Within PBEsol ΔSCF on HSE06 geometries, an added O atom (bonded to 2 Si at 1.58 to 1.63 Å with an angle of 151°; 3.1 Å into the amorphous SiO2 from the SiO2/HfO2 interface nearest the channel's upper face) at interstitial O (charge -2; 3.1 Å into the amorphous SiO2 from the SiO2/HfO2 interface nearest the channel's upper face) in a stack of HfO₂ on Si(001) with an interfacial SiO₂ layer (remark: atoms' shifts narrowly missed their lab check; one small model of the interface; includes a wider rearrangement of the stack; atoms move off their sites) is found to have a ΔBE of O 1s (reference: mean line inside the a-SiO₂ on top of the channel, defect absent) of -0.36 eV, an initial-state (ground-state) contribution to the O 1s CLS vs. the mean line in defect-free amorphous SiO₂ on the upper face of the channel of -0.56 eV and a final-state (core-hole screening) term of the O 1s binding-energy shift relative to the average line in the amorphous SiO₂ on the channel's top face without the defect of 0.20 eV.